Simulation summary

[r²SCAN+rVV10] BaSnSb2 in I4/mcm, (111) surface: specific surface energy = 0.61 J m-2
[r²SCAN+rVV10] KSiTe (111) surface in Fm-3, No. 202: specific surface energy = 0.26 J m-2
[DFT-r2SCAN] B4CaRe (211) surface in Pbam, No. 55: specific surface energy = 2.19 J m-2
[DFT (LDA)] Hf2N2ScTl (20-23) surface in P6_3/mmc, No. 194: specific surface energy = 1.88 J m-2
[r²SCAN+rVV10] GaAlTe2 in R3m, (0001) surface: specific surface energy = 0.13 J m-2
[DFT-r2SCAN] NaAlP2 in P212121, (001) surface: specific surface energy = 0.30 J m-2
[DFT-r2SCAN] PtY2 (112) surface in Pnma, No. 62: specific surface energy = 1.18 J m-2
[DFT-PBEsol] C14 Co3SiW2 (10-11) surface, no spin: specific surface energy = 3.35 J m-2
[r²SCAN+rVV10] GaI4In (011) surface in Pnna, No. 52: specific surface energy = 0.15 J m-2
[r²SCAN+rVV10] As5GaGeSiZn2 (111) surface in C222_1, No. 20 (remark: may be polar): specific surface energy = 0.96 J m-2
[DFT-r2SCAN] Pt3In2 in P63/mmc, (10-12) surface: specific surface energy = 1.30 J m-2
[DFT-r2SCAN] Be3SiW2 (0001) surface in R-3m, No. 166: specific surface energy = 2.33 J m-2